Ti₂AlN in #194, oxygen at an interstitial site, under 1 bar each of H2O and H2, if no compound forms / RPBE on rescaled r2SCAN geometries (remark: not checked against measurements; beyond the dilute limit, so only a formal value) / log10 of the equilibrium concentration of dissolved O in atoms per host atom at 100 °C 8.6 / log10 of the equilibrium concentration of dissolved O in atoms per host atom at 400 °C 3.6 / log10 of the equilibrium concentration of dissolved O in atoms per host atom at 800 °C 1.4
Ti2CN in I41/amd, interstitial O, O takes a site of N and pushes that atom out, under 1 bar of O2, if no compound forms / RPBE on rescaled r2SCAN geometries (remark: not checked against measurements; the lowest interstitial has a host atom off its site, which may take a high barrier to reach; in the undisturbed crystal it would dissolve less, bind to vacancies much more strongly and perhaps move faster) / log10 of the equilibrium concentration of dissolved O in atoms per host atom at 100 °C -16.2 / log10 of the equilibrium concentration of dissolved O in atoms per host atom at 400 °C -10.9 / log10 of the equilibrium concentration of dissolved O in atoms per host atom at 800 °C -8.3
niobium(IV) carbide in #225, oxygen at an interstitial site, O takes a site of C and pushes that atom out, under 1 bar of O2, if no compound forms / RPBE on rescaled r2SCAN geometries (remark: not checked against measurements; the defect's cell may have distorted, which slightly raises its energy) / log10 of the equilibrium concentration of dissolved O in atoms per host atom at 100 °C -28.0 / log10 of the equilibrium concentration of dissolved O in atoms per host atom at 400 °C -16.9 / log10 of the equilibrium concentration of dissolved O in atoms per host atom at 800 °C -11.7